Crystal	System	Functional	Remark	Total energy difference with respect to the Pca2_1 ferroelectric film [meV per formula unit]
Ti-doped monoclinic HfO₂ (P21/c) with 12.5% of cation sites substituted	film constrained in plane to the (111) net of the polar phase, biaxially strained by 0%, own lowest-energy orientation, alloy modeled by one Hf₂₈Ti₄O₆₄ SQS	r2SCAN	not checked against measurements; the monoclinic phase is strongly distorted	-2.2
orthorhombic antipolar HfO₂ (space group No. 61, Pbca) containing aluminum on 12.5% of its cation sites and charge-balancing oxygen vacancies on 3.12% of its O sites	film constrained in plane to the (001) net of the polar phase, biaxially strained by +2%, own lowest-energy orientation, alloy modeled by one Hf₂₈Al₄O₆₂ SQS	HSE06 on r2SCAN+rVV10 geometries	not checked against measurements; a more distorted form of the stress-free polar phase is lower	41.3
monoclinic (P21/c) ZrO2	clamped to the polar phase's (101) plane at -3% biaxial strain, in its own lowest orientation	r2SCAN+rVV10	not checked against measurements; the monoclinic phase is strongly distorted	-2.9
Sn-doped t-Hf₀.₅Zr₀.₅O₂ (P42/nmc, 6.25% Sn on cation sites)	film constrained in plane to the (111) net of the polar phase, biaxially strained by +2%, own lowest-energy orientation, alloy modeled by one Hf₁₅Zr₁₅Sn₂O₆₄ SQS	LDA	the same calculation in r2SCAN+rVV10 missed its lab check; the tetragonal cell is distorted, and is tetragonal only on average	21.0
polar orthorhombic (Pca21) Hf0.5Zr0.5O2 with Ce on 12.5% of the cation sites	clamped to the polar phase's (111) plane at 0% biaxial strain, in its own lowest orientation, one quasi-random Hf14Zr14Ce4O64 cell	LDA	not checked against measurements	0.0
Pca2₁ ZrO₂ with 6.25% Lu on cation sites, compensated by vacancies on 1.56% of O sites	film constrained in plane to the (111) net of the polar phase, biaxially strained by +2%, own lowest-energy orientation, alloy modeled by one Zr₃₀Lu₂O₆₃ SQS	LDA	not checked against measurements	0.0
vacancy-compensated La-doped HfO₂ (monoclinic, P21/c) with 6.25% La on cation sites and 1.56% vacancies on O sites	film constrained in plane to the (001) net of the polar phase, biaxially strained by +1%, own lowest-energy orientation, alloy modeled by one Hf₃₀La₂O₆₃ SQS	HSE06 on r2SCAN+rVV10 geometries	not checked against measurements	-33.2
Pca2₁ Hf₀.₅Zr₀.₅O₂ with 3.12% Be on cation sites, compensated by vacancies on 1.56% of O sites	film constrained in plane to the (001) net of the polar phase, biaxially strained by +2%, own lowest-energy orientation, alloy modeled by one Zr₁₆Hf₁₅BeO₆₃ SQS	PBEsol	not checked against measurements	-14.8
Ti-doped monoclinic ZrO₂ (P21/c) with 12.5% of cation sites substituted	film constrained in plane to the (001) net of the polar phase, biaxially strained by 0%, own lowest-energy orientation, alloy modeled by one Zr₂₈Ti₄O₆₄ SQS	PBEsol	not checked against measurements	-50.8
O-deficient orthorhombic Pca2_1 ZrO₂ with uncompensated vacancies on 3.12% of the O sites	pseudomorphic to the polar phase's (111) plane biaxially strained by -2%, adopting its own minimum-energy orientation, Zr₃₂O₆₂ cell	r2SCAN	not checked against measurements	0.0
antipolar orthorhombic (Pbca) ZrO₂ co-doped with 6.25 cat.% La and 6.25 cat.% Ta	film constrained in plane to the (001) net of the polar phase, biaxially strained by 0%, own lowest-energy orientation, alloy modeled by one Zr₂₈La₂Ta₂O₆₄ SQS	HSE06 on r2SCAN+rVV10 geometries	not checked against measurements	-5.2
tetragonal (P42/nmc) ZrO2 with Gd on 12.5% of the cation sites and compensating vacancies on 3.12% of the O sites	clamped to the polar phase's (111) plane at 0% biaxial strain, in its own lowest orientation, one quasi-random Zr28Gd4O62 cell	r2SCAN+rVV10	this method missed its lab check; a more distorted form of the stress-free polar phase is lower; the tetragonal cell is distorted, and is tetragonal only on average	-50.8
monoclinic (P21/c) Hf0.5Zr0.5O2 with Sr on 6.25% of the cation sites and compensating vacancies on 3.12% of the O sites	clamped to the polar phase's (111) plane at 0% biaxial strain, in its own lowest orientation, one quasi-random Hf15Zr15Sr2O62 cell	HSE06 on r2SCAN+rVV10 geometries	not checked against measurements; the monoclinic phase is strongly distorted	29.4
t-Hf₀.₅Zr₀.₅O₂:Gd (P42/nmc) with 12.5% Gd on the cation sublattice and 3.12% charge-compensating V_O on the O sublattice	film constrained in plane to the (001) net of the polar phase, biaxially strained by -2%, own lowest-energy orientation, alloy modeled by one Hf₁₄Zr₁₄Gd₄O₆₂ SQS	LDA	the same calculation in r2SCAN+rVV10 missed its lab check; the tetragonal cell is distorted, and is tetragonal only on average; nearer to cubic than to tetragonal	-51.0
tetragonal (P42/nmc) HfO2 with Y on 6.25% of the cation sites and compensating vacancies on 1.56% of the O sites	clamped to the polar phase's (001) plane at 0% biaxial strain, in its own lowest orientation, one quasi-random Hf30Y2O63 cell	HSE06 on r2SCAN+rVV10 geometries	the same calculation in r2SCAN+rVV10 missed its lab check; the tetragonal cell is distorted, and is tetragonal only on average	40.2
cation-codoped polar orthorhombic HfO₂ containing Al (6.25% of cation sites) and Nb (6.25% of cation sites)	film constrained in plane to the (001) net of the polar phase, biaxially strained by -2%, own lowest-energy orientation, alloy modeled by one Hf₂₈Al₂Nb₂O₆₄ SQS	r2SCAN	not checked against measurements	-10.0
t-HfO₂:Gd (P42/nmc) with 6.25% Gd on the cation sublattice and 1.56% charge-compensating V_O on the O sublattice	film constrained in plane to the (001) net of the polar phase, biaxially strained by -1%, own lowest-energy orientation, alloy modeled by one Hf₃₀Gd₂O₆₃ SQS	HSE06 on r2SCAN+rVV10 geometries	the same calculation in r2SCAN+rVV10 missed its lab check; the tetragonal cell is distorted, and is tetragonal only on average	36.0
Pca2₁ HfO₂ with 3.12% Be on cation sites, compensated by vacancies on 1.56% of O sites	film constrained in plane to the (111) net of the polar phase, biaxially strained by 0%, own lowest-energy orientation, alloy modeled by one Hf₃₁BeO₆₃ SQS	r2SCAN+rVV10	not checked against measurements	0.0
cation-codoped polar orthorhombic HfO₂ containing La (6.25% of cation sites) and Ta (6.25% of cation sites)	film constrained in plane to the (001) net of the polar phase, biaxially strained by -2%, own lowest-energy orientation, alloy modeled by one Hf₂₈La₂Ta₂O₆₄ SQS	r2SCAN	not checked against measurements	-21.2